DFT results

* Si-XII, neutral C interstitial ($\mathrm{C_{i}}$), 32-atom supercell: GGA-PBE greatest distance moved by any host atom 0.428 angstrom
* AlGaP2 [P-4m2], neutral H interstitial, 32-atom cell: GGA-PBE greatest distance moved by any host atom 0.460 angstrom